wurtzite aluminum nitride (P6₃mc, No. 186), Ga_Al–Mg_Al, charge -1 by r²SCAN (remark: such values missed their lab check) -> initial-state N 1s binding-energy shift from the perfect crystal (one atom 1.2 Å from the defect's centre) -0.96 eV, initial-state N 1s binding-energy shift from the perfect crystal (one atom 2.1 Å from the defect's centre) -0.25 eV, initial-state N 1s binding-energy shift from the perfect crystal (mean over 2 atoms 2.6 Å from the defect's centre) -1.17 eV, initial-state N 1s binding-energy shift from the perfect crystal (mean over 2 atoms 3.1 Å from the defect's centre) -0.28 eV, initial-state N 1s binding-energy shift from the perfect crystal (one atom 3.4 Å from the defect's centre) -1.07 eV
wurtzite gallium nitride (P6₃mc, No. 186), Ca_Ga–Sc_Ga, charge -1 by r²SCAN (remark: such values missed their lab check) -> initial-state N 1s binding-energy shift from the perfect crystal (one atom 1.3 Å from the defect's centre) -1.64 eV, initial-state N 1s binding-energy shift from the perfect crystal (one atom 2.1 Å from the defect's centre) -0.72 eV, initial-state N 1s binding-energy shift from the perfect crystal (mean over 2 atoms 2.8 Å from the defect's centre) -1.40 eV, initial-state N 1s binding-energy shift from the perfect crystal (mean over 2 atoms 3.2 Å from the defect's centre) -0.81 eV, initial-state N 1s binding-energy shift from the perfect crystal (one atom 3.7 Å from the defect's centre) -1.31 eV, initial-state N 1s binding-energy shift from the perfect crystal (one atom 4.5 Å from the defect's centre) -0.06 eV